- YNbO4 [P21/c], +1.2% uniaxial strain along [001]: PET-OMAD-S (machine-learned potential) elastic strain energy 0.785 meV/atom, uniaxial stress (tension positive) 1.598 GPa
- Zr2Ti2VN5 [R-3m]: DFT-PBEsol computed VBM–CBM gap 0.0 eV
- AuNa5O2S [#123], -2.4% biaxial strain parallel to (001), zero out-of-plane strain: DFT-PBE hole effective mass (harmonic mean over directions) 1.460 m_0, elastic strain energy 6.522 meV/atom, average in-plane stress (σ_xx + σ_yy)/2 (tensile > 0) -2.148 GPa
- GaInSc2O6 [#146], +1% (11-20) biaxial strain: DFT-PBEsol elastic strain energy 1.886 meV/atom, average in-plane stress (σ_xx + σ_yy)/2 (tensile > 0) 2.659 GPa
- AlCoAg2 [#123], under an applied pressure of 6 GPa: PET-OMAD-S (machine-learned potential) lowest optical phonon frequency at Γ (imaginary shown as negative) 111.0 cm⁻¹
- Sn3Co2Fe [#65]: DFT-PBEsol atomic volume 17 Å³/atom
- NiCoW2Si2 [#166]: DFT-PBEsol magnetic moment 0.2 μ_B/atom
- Zn4S3O [#156], -2% (0001) biaxial strain: DFT-PBEsol a-axis lattice constant 3.587 Å, lattice constant c 12.06 Å, mass per unit volume 4.616 g/cc, average nearest-neighbor distance 2.168 Å, min. Zn–1NN distance 1.953 Å, longest Zn–neighbour distance in the first coordination sphere 2.303 Å